{"formula": "NaTbS2(11-20) surface", "sg": "R-3m, #166", "case": "film thickness 4.0 Å", "xc": "PBEsol+SOC", "remark": "doubtful: the gap is so narrow that the bands may be crossed or inverted", "calculated E_g [eV]": 0.07}
{"formula": "Cr2Mn(10-10) surface", "sg": "P-3m1, #164", "case": "film thickness 10.2 Å", "xc": "vdW-DF3-opt1", "work function φ [eV]": 4.51}
{"formula": "Sc2Fe3Cu", "sg": "P63/mmc", "case": "(10-10) surface, 8.3 Å film", "xc": "r2SCAN meta-GGA", "surface energy σ [J m⁻²]": 1.79}
{"formula": "Mo3Ir2Cu3", "sg": "R32, #155", "xc": "r2SCAN meta-GGA", "D(E) averaged from about 0.4 eV below to about 0.4 eV above E_F [states/eV per atom]": 0.648}
{"formula": "Sn3Se2S4", "sg": "P-1", "xc": "r2SCAN+D3(BJ)", "heat of formation [eV atom⁻¹]": -0.53}
{"formula": "dipotassium hexafluoronickelate(1 1 0) surface", "sg": "Fm-3m, #225", "case": "film thickness 5.7 Å", "xc": "HSE06 hybrid DFT", "calculated E_g [eV]": 4.81}
{"formula": "TiV2C2", "sg": "Immm, #71", "xc": "LAK", "D(E) averaged from about 0.4 eV below to about 0.4 eV above E_F [states/eV per atom]": 0.425}
{"formula": "indium orthotantalate", "sg": "C2/m, #12", "case": "Ta-site W (W_{Ta}), on 1 of 6 sublattice sites", "xc": "HSE06 hybrid DFT", "lattice parameter a [Å]": 13.19, "unit-cell edge length b [Å]": 3.890, "unit-cell parameter c [Å]": 6.941, "average distance from the dopant site to its 6 nearest neighbors [Å]": 1.989, "relative variation of the volume per atom [%]": -0.199}